{"formula": "Cd7ZnS2Se6", "sg": "Pm", "case": "neutral S vacancy (next to 4 Cd), 32-atom cell, from the pure elements", "xc": "r²SCAN+SOC", "remark": "doubtful: it includes the strain energy of another functional's geometry", "defect formation enthalpy ΔH_f [eV]": 3.04}
{"formula": "Ti5TaAl6", "sg": "Cmmm", "case": "neutral aluminum-on-titanium antisite (next to 8 Al, 1 Ta and 3 Ti), supercell size: 36 atoms, reference: pure elements", "xc": "r2SCAN meta-GGA", "defect formation enthalpy ΔH_f [eV]": 0.34}
{"formula": "In7AlAs5Sb3", "sg": "Pm", "case": "neutral interstitial indium, supercell size: 32 atoms, reference: pure elements", "xc": "r2SCAN meta-GGA", "remark": "doubtful", "defect formation enthalpy ΔH_f [eV]": 2.58}
{"formula": "Pt2PdNi9", "sg": "P4/mmm", "case": "neutral Ni vacancy (site 4 of 4), 48-atom cell, from the pure elements", "xc": "r2SCAN meta-GGA", "defect formation enthalpy ΔH_f [eV]": 1.22}
{"formula": "lithium aluminum diselenide (LiAlSe2)", "sg": "Pna21", "case": "neutral selenium vacancy (site 2 of 2), supercell size: 32 atoms, reference: pure elements", "xc": "DFT (PBEsol)", "defect formation enthalpy ΔH_f [eV]": 3.17}
{"formula": "YSc5InN7", "sg": "Cm", "case": "neutral nitrogen vacancy (site 6 of 7), supercell size: 28 atoms, reference: pure elements", "xc": "r²SCAN+D3(BJ)-ATM", "defect formation enthalpy ΔH_f [eV]": 2.70}
{"formula": "NaCl-type strontium monosulfide", "case": "neutral hydrogen interstitial defect, 32-site supercell, μ_S at the S-rich limit", "xc": "PBEsol+D3", "remark": "doubtful: it includes the strain energy of another functional's geometry", "defect formation enthalpy ΔH_f [eV]": 1.56}
{"formula": "ScIrCoB2", "sg": "I-4m2", "case": "neutral scandium vacancy, supercell size: 25 atoms, reference: pure elements", "xc": "OFR2", "remark": "doubtful: it includes the strain energy of another functional's geometry", "defect formation enthalpy ΔH_f [eV]": 4.32}